NbWGe [P-62m] by PET-OMAD-S (machine-learned potential) -> atomic volume 15.8 Å³ per atom
Y2ScInN4 [I4/mmm, no. 139], at 9 GPa by DD-RSH-CAM -> computed Eg (direct) 1.825 eV
WO3 [P2_1/c, no. 14] by HSE -> computed band gap Eg 3.00 eV [lab value: WO3 (monoclinic I (γ), P21/c): band gap 2.71 eV (quasi-cubic-like crystals, nearly equal {002}, {200}, {020} facets)]
ScGa3N3As [P3m1] by HSE -> ΔEf -0.57 eV atom⁻¹
Mg3Au2In [P4/mmm, no. 123] by SG4 -> wavenumber of the lowest-lying optical phonon at the Brillouin zone centre (negative if imaginary) 54.73 1/cm
Bi4As2Se3 [P-3m1, no. 164], -3% uniaxial strain along [1-100], other dimensions held by HSE06+D3 -> computed band gap Eg 0.68 eV
BaGe2O5 [C2/c] by HSE06+BSE -> n_BSE(589 nm) 1.978
GaB2P3 [P3m1, no. 156], +0.8% biaxial strain in the (0001) plane by r2SCANh -> computed band gap Eg 0.93 eV